First-principles data

In(CH3)3 + CH3SH → In(CH3S)(CH3)2 + CH4 (gas-phase protonolysis); ωB97X-D3(BJ); r_In–S (new bond in product 1): 2.38 Å; Mayer bond order (MBO) of the newly formed In–S bond in the first product: 1.05; Hirshfeld atomic charge of indium in product 1: 0.56 e; length of the new hydrogen–carbon bond in the second reaction product: 1.10 Å; H–C Mayer bond order in the second product (new bond): 1.00